Ru2CoLa2 (space group Immm, #71)
functional: DFT-r2SCAN
remark: metallic, and in good metals electrons carry most of the heat
ratio of bulk modulus to shear modulus: 8.75
longitudinal sound velocity vL: 3.60 km s⁻¹
speed of sound (transverse waves): 1.13 km s⁻¹
average sound velocity: 1.29 km s⁻¹
characteristic Debye temperature Θ: 139 K
κ_min: 0.43 W/(m·K)

Zr6CuO (space group P-1)
functional: DFT-r2SCAN
remark: metallic, and in good metals electrons carry most of the heat
ratio of bulk modulus to shear modulus: 2.12
longitudinal sound velocity vL: 5.26 km s⁻¹
speed of sound (transverse waves): 2.83 km s⁻¹
average sound velocity: 3.16 km s⁻¹
characteristic Debye temperature Θ: 351 K
κ_min: 0.85 W/(m·K)

Co3O4 (space group Fd-3m, #227)
functional: r²SCAN+U
ratio of bulk modulus to shear modulus: 2.48
longitudinal sound velocity vL: 7.47 km s⁻¹
speed of sound (transverse waves): 3.83 km s⁻¹
average sound velocity: 4.29 km s⁻¹
characteristic Debye temperature Θ: 604 K
κ_min: 1.9 W/(m·K)
experiment: Debye temperature = 525 K (298 K, diffraction, neutron temperature factor)

Sc3Se4O12F (space group P63, #173)
functional: DFT-r2SCAN
ratio of bulk modulus to shear modulus: 1.62
longitudinal sound velocity vL: 5.06 km s⁻¹
speed of sound (transverse waves): 2.95 km s⁻¹
average sound velocity: 3.27 km s⁻¹
characteristic Debye temperature Θ: 407 K
κ_min: 1.1 W/(m·K)